Calculated properties

Within DD-PBE0 on HSE06 geometries, Sc on Hf's site next to interstitial Li in monoclinic HfO2 in P21/c (charge +1, spin 1/2, about C1 symmetry, nucleus: O with 3 Hf at 2.04 to 2.16 Å, 2.73 Å from the atom with the most spin) (remark: the sign means little, as η is near 1) is found to have a ¹⁷O quadrupolar coupling constant CQ of 1.03 MHz.